DFT results

* reactant-side complex (gas-phase protolysis, MoO(OH)₃Cl + H₂O → MoO(OH)₄ + HCl), total electron spin 0: ωB97X-D3(BJ) H–Cl separation for the bond created by the reaction 3.06 Å, bond order (Mayer) of the H–Cl bond formed on going from reactants to products 0.00